IGZO (InGaZnO<sub>4</sub>) in #10, antisite zinc on the gallium sublattice (Zn<sub>Ga</sub>), ordered Ga/Zn rows, net charge 0, S = 1/2 spin state, roughly Cs-symmetric by PBEsol on HSE06 geometries => sum of Ga atomic spin populations -0.01 electrons, sum of In atomic spin populations 0.00 electrons, sum of O atomic spin populations 0.90 electrons, sum of Zn atomic spin populations 0.11 electrons